{"compound": "α-cristobalite SiO₂(101) with a single-silanol density of 4.9 nm⁻²", "system": "reaction O-AlEt2* + H → O-AlEt(CH2CH2)* + H2 (hydrogen abstraction by a radical; following O-H* + AlEt3 → O-AlEt2* + C2H6; the grafted Al is bonded to one O and one OH of the surface), slab area 1.63 nm² per cell", "method": "r²SCAN+rVV10", "vacuum-aligned highest occupied eigenvalue of the initial slab [eV]": -5.91, "lowest unoccupied orbital energy of the unreacted slab on the vacuum scale [eV]": -1.64, "change in the supercell dipole moment along the outward surface normal from the pre-reaction surface to the TS [e Å]": -0.15, "Hirshfeld charge on the reacting C atom in the transition state [e]": -0.07}